## Sr3V2O8 (C2), (100) surface, 8.7 Å film
BLYP results
remark: doubtful: it includes the strain energy of another functional's geometry
surface energy: 0.6 J/m²

## Ti3Ru (Immm), (010) surface, 13.3 Å film
r2SCAN+SOC results
remark: doubtful: it includes the strain energy of another functional's geometry
surface energy: 2.2 J/m²

## TaPd2 (100) surface (Immm, no. 71), 4.3 Å slab
DFT-PBEsol results
surface energy: 2.5 J/m²

## La2RhAl4Ge2 (100) surface (I4/mmm, no. 139), 4.3 Å slab
N12 results
remark: doubtful: it includes the strain energy of another functional's geometry
surface energy: 1.4 J/m²

## HfNb2TiO8 (100) surface (Cmm2, no. 35), 10.1 Å slab
MACE-MPA-0 (machine-learned potential) results
surface energy: 0.6 J/m²

## YH2Cl (11-20) surface (P6/mmm, no. 191), 15.2 Å slab
PET-MAD-S 1.6 (machine-learned potential) results
surface energy: 0.5 J/m²

## Ti2Ru (Cmcm), (010) surface, 6.6 Å film
DFT-HSE06 results
remark: doubtful: it includes the strain energy of another functional's geometry
surface energy: 2.7 J/m²

## CdSe (100) surface (Pmmn, no. 59), 10.8 Å slab
DFT-PBEsol results
surface energy: 0.3 J/m²

## K2TlBr3 (001) surface (Immm, no. 71), 13.9 Å slab
DFT-PBEsol results
surface energy: 0.2 J/m²

## Lu5Ir2 (001) surface (C2/c, no. 15), 10.4 Å slab
DFT-HSE06 results
remark: doubtful: it includes the strain energy of another functional's geometry
surface energy: 1.3 J/m²

## SrPdAuSi2 (100) surface (I-4m2, no. 119), 6.5 Å slab
DFT-HSE06 results
remark: doubtful: it includes the strain energy of another functional's geometry
surface energy: 1.0 J/m²

## CsCo3O6 (C2/m), (010) surface, 8.4 Å film
r2SCAN+rVV10 results
remark: doubtful: it includes the strain energy of another functional's geometry
surface energy: 1.2 J/m²

## KAg2PSe4 (100) surface (I-42m, no. 121), 10.3 Å slab
PET-OMat-S+D3(BJ) (machine-learned potential) results
surface energy: 0.3 J/m²

## Ni5Cu4 (001) surface (I4/mmm, no. 139), 7.0 Å slab
MACE-MPA-0 (machine-learned potential) results
surface energy: 2.1 J/m²

## AgPb2ClBr4 (100) surface (C2/m, no. 12), 11.9 Å slab
MACE-MPA-0+D3(BJ) (machine-learned potential) results
surface energy: 0.4 J/m²

## Ra2SrPo3 (10-10) surface (P-3m1, no. 164), 8.7 Å slab
TM results
remark: doubtful: it includes the strain energy of another functional's geometry
surface energy: 0.6 J/m²